Nb15VAl7SiC8 (space group P3m1) by DFT-r2SCAN -> lowest optical phonon frequency at Γ 87 cm⁻¹, ω_max(Γ) without LO-TO splitting 651 cm⁻¹
gadolinium orthotantalate (space group C2/c) by DFT-r2SCAN -> lowest optical phonon frequency at Γ 65 cm⁻¹
Zn2Al4Cr6Te15 (space group P31m) by r²SCAN+rVV10 -> lowest optical phonon frequency at Γ 27 cm⁻¹, ω_max(Γ) without LO-TO splitting 352 cm⁻¹
Gd2MgHfO6 (space group P21/c) by DFT-r2SCAN -> lowest optical phonon frequency at Γ 74 cm⁻¹